Simulation summary

With DFT (r2SCAN), we obtain for an interstitial helium atom in Ni2Al3 (space group P-3m1, No. 164) (most stable position, He coordination: 8 Al + 6 Ni) an energy quantum of the softest of the three localised helium vibrations with the host held fixed of 58 meV, an intermediate ħω of the three localized He modes in a rigid host lattice of 67 meV and a highest vibrational mode energy ħω of He (host atoms fixed) of 67 meV.